First-principles data

Mn14FeSn intermetallic (space group Amm2) by GGA-PBEsol (remark: doubtful) → mean density of states in a window of roughly ±0.4 eV centred on EF 1.329 states/eV per atom, spin polarisation in the vicinity of the Fermi level 1.90 %, largest on-site spin moment 1.265 μ_B
MgZn2SeTe2 (space group Immm) by HSEsol → calculated energy gap 0.00 eV